Q: What does revPBE give for fergusonite lanthanum niobate [C2/c, no. 15] (remark: of the electrons alone, at long wavelengths)?
A: The n is 2.13 and the Δn is 0.0578.
Experimentally, it has a refractive index of 2.094 (fergusonite, single crystal, middle principal value).

Task: estimate the r2SCAN result for rock-salt rubidium chloride (at the r2SCAN+rVV10 geometry) (remark: of the electrons alone, at long wavelengths).
Answer: n 1.51 and Δn 0.000
Experiment gives it a refractive index of 1.48 (wavelength region 1-8 um, derived from dielectric constant).